Calculated properties

crystal & symmetry & system & functional & remark & result \\
\hline
amorphous InGaZnO₄ & - & In atom (bonded to 5 O; 3.99 Å from the defect) at an O vacancy (charge 0; the missing O was bonded to 2 In and 1 Zn; nearest metals Zn at 1.7 Å, In at 1.8 Å, In at 2.2 Å, Zn at 2.7 Å and Zn at 3.1 Å) & HSE06 on r2SCAN geometries & such values missed their lab check, which had only other elements; a learned potential made the glass & ¹¹⁵In NMR quadrupolar coupling parameter C_Q 340 MHz \\
2H-WSe₂ (P63/mmc) doped on the W site to Ta/(Ta + W) = 12.5% (2.0×10²¹ cm⁻³) & - & bulk layered structure, periodically repeated neutral impurities, r2SCAN+rVV10 lattice of the pure host, spin-orbit coupling not included & LAK on r2SCAN+rVV10 geometries & the same calculation in HSE06 missed its lab check & optical effective mass along c of the undoped host in the rigid-band approximation at the same hole concentration 1.44 m₀; optical effective mass in the plane normal to c of the pure host with the Fermi level rigidly shifted to give the same hole density 0.738 m₀ \\
O dangling bond backed by a single Hf near the interface of amorphous HfO₂ deposited on monolayer WSe₂ & - & at a depth of 1.3 Å in amorphous HfO₂ from interface 1 & TASK & one site in one model; shallow levels aren't counted & energetically favored charge state across the whole bandgap of monolayer (ML) WSe₂ -1 e \\
the gas-phase ion-pair formation e⁻ + GaCl(PH3) → Ga(PH3)⁺ + Cl⁻ + e⁻ & - & - & CCSD(T)//ωB97X-D3(BJ) & not checked against measurements & thermodynamic threshold (T = 0 K) 6.49 eV \\
gas-phase reaction Ti(SiMe3)(NMe2)3 → Ti(NMe2)3 + SiMe3 & - & - & a collision-limit estimate on CCSD(T)//PBE0-D3(BJ) & not checked against measurements & upper bound on log10(k∞/s⁻¹) at 200 °C -7.6; upper bound on log10(k∞/s⁻¹) at 300 °C -2.8; upper bound on log10(k∞/s⁻¹) at 400 °C 0.5 \\
O vacancy in the vicinity of the a-InGaZnO₄/a-HfO₂ interface & - & 0.5 Å into the amorphous InGaZnO4 from interface 2, total charge +1, reaction: H in the O vacancy → the vacancy + H on a nearby anion & HSE & one path at one site in one model; the products have a lower arrangement; not checked against measurements & reverse activation energy 0.53 eV; total-energy change from initial to final state 0.97 eV \\
zinc blende SiGe & F-43m & Ge vacancy defect, alloy with ordered site occupancy, spin-only moment 0 μ_B at charge state 0, 1 μ_B at charge state -1 & HSE & the same atoms are lower as another defect; the spin is unsure; such values missed their lab check & Franck–Condon relaxation energy in charge state 0 after a vertical transition from charge state -1 0.16 eV; electron–phonon coupling strength (Huang–Rhys factor) in charge state 0, from the geometry of charge state -1 14; effective phonon frequency ħΩ for charge state 0 in the 0/-1 configuration coordinate diagram 11 meV; Franck–Condon relaxation energy in charge state -1 after a vertical transition from charge state 0 0.20 eV; electron–phonon coupling strength (Huang–Rhys factor) in charge state -1, from the geometry of charge state 0 17; effective phonon frequency ħΩ for charge state -1 in the 0/-1 configuration coordinate diagram 12 meV \\
surface reaction SiH₂N(CH₃)₂* → N(CH₃)₂* + SiH₂* on the Si termination of TiSi(210) indexed with b < c < a & - & - & optB88-vdW//rev-vdW-DF2 & not checked against measurements & ΔE_rxn (species adsorbed separately) 0.45 eV \\
W-substituted IrSi(011) (Si-terminated, one Si → W, site depth 1.5 Å) & - & lattice parameters b < a < c & r2SCAN+rVV10 on rescaled rev-vdW-DF2 geometries & the same calculation in rev-vdW-DF2 missed its lab check on pure metals; a whole plane shifted sideways, so it may depend on the slab's size & E_f(W_Si) with respect to solid W and Si 2.28 eV \\
freestanding ZrO₂ membrane with (010) faces and 3 cation layers, derived from the polar oIII polymorph (Pca2_1) & - & bulk polarization along c, pristine surfaces & HSE06 on r2SCAN+rVV10 geometries & not checked against measurements; it may have no barrier to the lower form; only metastable; the k-mesh can miss a band edge & electron affinity χ referenced to the bulk CBM on the side with the higher vacuum level 3.07 eV; E_ea relative to the bulk conduction-band edge (face with the lower vacuum energy) 2.72 eV \\
gas-phase ion-pair dissociation e⁻ + WCl₃(OH) → WCl₂(OH)⁺ + Cl⁻ + e⁻ & - & - & r2SCAN-D4//ωB97X-D3(BJ) & not checked against measurements; a ground state's spin is unsure & thermodynamic threshold (T = 0 K) 7.88 eV \\
adlayer of NiCp on Ni/Si-terminated NiSi(010) (axes b < a < c) & - & in-plane cell area 1.16 nm² & rev-vdW-DF2 & not checked against measurements; the surface itself rearranges & E_form per adsorbate (mean, 3.5 nm⁻², reference states Ni(s), CH₄(g), H₂(g)) 4.52 eV \\